DFT results

Crystal	Space group	System	Theory	Remark	Result	measured
Zr₃O	R3̄c, no. 167	-	r²SCAN	-	width of the hyperbolic range of photon energy 0.00 eV; chroma C* 3; lightness L* 78; redness a* 0.00; yellowness b* 3; least plasma energy over polarisations 1.78 eV	-
ordered Cd₀.₇₅Zn₀.₂₅S	P4̄3m, no. 215	-	phonons at Γ and the response to a field (r²SCAN+rVV10)	-	static permittivity, as AMSET was given it 8.9; polar phonon's effective energy 38 meV	-
Ti₃B₄	Immm, no. 71	-	r²SCAN	-	density 4.58 g/cm³; energy above competing phases -3 meV/atom; cohesive energy 6.52 eV/atom; states at Fermi level 0.30 per eV per atom	density = 4.56 g/cm³ (orthorhombic, theoretical density)
CsNdMnS₃	Cmcm, no. 63	-	r²SCAN+rVV10	-	bulk modulus 30 GPa	-
Sc₃GeS₂	Immm, no. 71	wavelength: 633, thickness: 10	PBEsol, from the optical spectrum	-	plasma energy of the free electrons 4.15 eV	-
Ti₄Al₂ON	P3̄m1, no. 164	-	r²SCAN	-	magnetic moment 0.0 μB/atom	-
AgMgGaSe₃	I4̄2d, no. 122	-	r²SCAN	-	electronic permittivity 6.17	-
V₃MoO₆	R3, no. 146	double counting: fixed, kelvin: 600	r²SCAN+DMFT at 600 K with a fixed double counting	-	magnetic ions' share of the states at the poorer edge of the gap by DMFT, taken as 0 if there is no gap or a wide band sets it 0.00 %	-
CuZn₂GaS₄	I4̄2m, no. 121	-	r²SCAN	-	lattice thermal conductivity along a at 300 K by the Boltzmann equation in r2SCAN 15.75 W/(m K); lattice thermal conductivity along b at 300 K by the Boltzmann equation in r2SCAN 15.75 W/(m K); lattice thermal conductivity along c at 300 K by the Boltzmann equation in r2SCAN 16.87 W/(m K); free path beyond which half of the heat is carried at 300 K by the Boltzmann equation in r2SCAN 308.7 nm; mean lattice thermal conductivity with one isotope of each element at 300 K by the Boltzmann equation in r2SCAN 16.36 W/(m K); share of the heat-carrying phonons' scattering that is by four-phonon collisions at 300 K by the Boltzmann equation in r2SCAN 15.0 %	-
B₂AsP	I4̄2d, no. 122	-	r²SCAN	-	lattice thermal conductivity along a at 300 K by the Boltzmann equation in r2SCAN 262.88 W/(m K); lattice thermal conductivity along b at 300 K by the Boltzmann equation in r2SCAN 262.88 W/(m K); lattice thermal conductivity along c at 300 K by the Boltzmann equation in r2SCAN 263.23 W/(m K); free path beyond which half of the heat is carried at 300 K by the Boltzmann equation in r2SCAN 740.5 nm; mean lattice thermal conductivity with one isotope of each element at 300 K by the Boltzmann equation in r2SCAN 274.25 W/(m K); share of the heat-carrying phonons' scattering that is by four-phonon collisions at 300 K by the Boltzmann equation in r2SCAN 3.5 %	-
Zn₃Al₂S₆	R3, no. 146	-	Boltzmann equation in r²SCAN	-	share of the lattice thermal conductivity that is tunnelling between modes at 300 K by the Boltzmann equation in r2SCAN 1.11 %; ratio of the best direction's lattice thermal conductivity to the worst's at 300 K by the Boltzmann equation in r2SCAN 1.07; lattice thermal conductivity in its worst direction at 300 K by the Boltzmann equation in r2SCAN 10.64 W/(m K); mean width of the phonons, as a share of their frequency, at 300 K by the Boltzmann equation in r2SCAN 1.21 %; mean lattice thermal conductivity at 300 K by the Boltzmann equation in r2SCAN 11.17 W/(m K); mean lattice thermal conductivity in r2SCAN at 300 K in grains of 20 nm 2.05 W/(m K)	-
Sm₂RhCu(101) surface	P2₁/m, no. 11	-	r²SCAN	-	surface energy 1.1 J/m2	-
LaZr₉O₂₀	P1, no. 1	-	HSE06, on the structure from r²SCAN, of the electrons alone, at long wavelengths	-	birefringence 0.181; refractive index 2.197	-
NaZnAl	Pnma, no. 62	-	r²SCAN	-	magnetic moment 0.0 μB/atom	-
Ta2Ni3Si	P63/mmc	(20-21) surface	r²SCAN	-	surface energy 2.7 J/m2	-
joséite-A (Bi₄TeS₂)	-	-	r²SCAN+D4	-	density 7.97 g/cm³; energy above competing phases 64 meV/atom; states at Fermi level 0.06 per eV per atom	density = 8.23 g/cm³ (joséite)
nickel carbonate (NiCO₃)	R3̄c, no. 167	-	the spin-polarised Bethe-Salpeter equation (on G0W0's levels from HSE06)	-	energy of the lowest d-d exciton by the Bethe-Salpeter equation 0.76 eV	-
ordered Mg₀.₅Hg₀.₅Te	P4̄m2, no. 115	-	HSE	-	volume 35 Å³/atom	-
scheelite-type silver pertechnetate	-	-	G₀W₀@r²SCAN (with r²SCAN's spin-orbit coupling added)	-	calculated least direct gap by G0W0 with spin-orbit coupling 3.13 eV; calculated excess of the least direct gap over the band gap by G0W0 with spin-orbit coupling 0.15 eV	-
YVO4	I41/amd	-	HSE	-	formation energy -3.2 eV/atom	-
LaCdSbO	P4/nmm, no. 129	-	r²SCAN	-	lattice thermal conductivity in its best direction at 300 K by the Boltzmann equation in r2SCAN 2.74 W/(m K)	-
Ba₄TiSn₃Si₁₂O₃₆(101̄0) surface	P312, no. 149	-	r²SCAN	may be polar	surface energy 1.3 J/m2	-
Mg2SnGeP4	I-4	-	GIPAW in r²SCAN-L, on the structure from r²SCAN	-	shift of ²⁵Mg 70.9 ppm	-
ZnCoTe₃O₈	C2, no. 5	-	r²SCAN+U	-	density 5.51 g/cm³; energy above competing phases 0 meV/atom	-